## Mg-substituted BP (F-43m, B-site dopant fraction 6.25%, dopant concentration 2.7×10²¹ cm⁻³), without spin-orbit coupling, periodic arrangement of neutral dopant atoms, undoped bulk r2SCAN cell dimensions
r²SCAN results
remark: not checked against measurements
ΔE$_V$ on doping (host-core aligned): 0.538 eV
fraction of spectral weight preserved at the valence band edge: 68 %
VBM weight on Mg: 3.1 %
doping-induced conduction band edge shift (aligned at the host cores): 0.183 eV
remaining spectral weight at the bottom of the conduction band: 88 %
projection of the CBM state onto Mg: 1.7 %

## GaP (F-43m) with Si on 6.25% of the P sites (1.5×10²¹ cm⁻³), periodic array of neutral dopants, at the undoped r2SCAN lattice, no spin-orbit coupling
TASK on r2SCAN geometries results
remark: not checked against measurements
ΔE$_V$ on doping (host-core aligned): 0.289 eV
fraction of spectral weight preserved at the valence band edge: 89 %
VBM weight on Si: 8.1 %
doping-induced conduction band edge shift (aligned at the host cores): 0.069 eV
remaining spectral weight at the bottom of the conduction band: 99 %
projection of the CBM state onto Si: 1.3 %

## 2H-WS$_2$ (P63/mmc) substitutionally doped with osmium to 7.7×10²⁰ cm⁻³ (4.17% of the tungsten sites), 3D bulk layered phase, charge-neutral ordered dopants, undoped r2SCAN+rVV10 cell, mm2 dopant site, no spin-orbit
TASK on r2SCAN+rVV10 geometries results
remark: not checked against measurements
ΔE$_V$ on doping (host-core aligned): -0.119 eV
fraction of spectral weight preserved at the valence band edge: 79 %
VBM weight on Os: 8.4 %
doping-induced conduction band edge shift (aligned at the host cores): 0.029 eV
remaining spectral weight at the bottom of the conduction band: 73 %
projection of the CBM state onto Os: 1.4 %

## 4H-SiC (P63mc) with V on 2.78% of the C sites (1.3×10²¹ cm⁻³), periodic array of neutral dopants, site beside 4 Si (hexagonal), at the undoped r2SCAN lattice, site symmetry m, no spin-orbit coupling
LAK on r2SCAN geometries results
remark: not checked against measurements; another form is close in energy, and other methods may prefer it
ΔE$_V$ on doping (host-core aligned): -0.122 eV
fraction of spectral weight preserved at the valence band edge: 82 %
VBM weight on V: 0.8 %
valence-band-edge spin splitting ΔE$_v$ (minority − majority): 0.009 eV
doping-induced conduction band edge shift (aligned at the host cores): -0.103 eV
remaining spectral weight at the bottom of the conduction band: 81 %

## 3C-SiC (F-43m) with S on 3.12% of the C sites (1.5×10²¹ cm⁻³), periodic array of neutral dopants, at the undoped r2SCAN lattice, no spin-orbit coupling
LAK on r2SCAN geometries results
remark: not checked against measurements
ΔE$_V$ on doping (host-core aligned): -0.109 eV
fraction of spectral weight preserved at the valence band edge: 99 %
VBM weight on S: 1.6 %
doping-induced conduction band edge shift (aligned at the host cores): -0.256 eV
remaining spectral weight at the bottom of the conduction band: 99 %
projection of the CBM state onto S: 3.1 %

## Zn2SnO4 (P4122) with Ge on 25% of the Sn sites (3.1×10²¹ cm⁻³), periodic array of neutral dopants, at the undoped r2SCAN lattice, no spin-orbit coupling
HSE06 on r2SCAN geometries results
remark: not checked against measurements
ΔE$_V$ on doping (host-core aligned): 0.046 eV
fraction of spectral weight preserved at the valence band edge: 97 %
VBM weight on Ge: 0.1 %
doping-induced conduction band edge shift (aligned at the host cores): -0.006 eV
remaining spectral weight at the bottom of the conduction band: 99 %
projection of the CBM state onto Ge: 6.2 %

## β-Ga2O3 (C2/m) with Bi on 4.17% of the Ga sites (1.6×10²¹ cm⁻³), periodic array of neutral dopants, site beside 6 O, at the undoped r2SCAN lattice, site symmetry m, no spin-orbit coupling
LAK on r2SCAN geometries results
remark: not checked against measurements
ΔE$_V$ on doping (host-core aligned): -0.015 eV
fraction of spectral weight preserved at the valence band edge: 91 %
VBM weight on Bi: 0.3 %

## anatase TiO$_2$ (I41/amd) containing 1.8×10²¹ cm⁻³ substitutional Ge on Ti sites (6.25% site fraction), without spin-orbit coupling, periodic arrangement of neutral dopant atoms, undoped bulk r2SCAN cell dimensions
r²SCAN results
remark: not checked against measurements
ΔE$_V$ on doping (host-core aligned): 0.020 eV
fraction of spectral weight preserved at the valence band edge: 99 %
VBM weight on Ge: 0.0 %
doping-induced conduction band edge shift (aligned at the host cores): 0.073 eV
remaining spectral weight at the bottom of the conduction band: 89 %
projection of the CBM state onto Ge: 0.0 %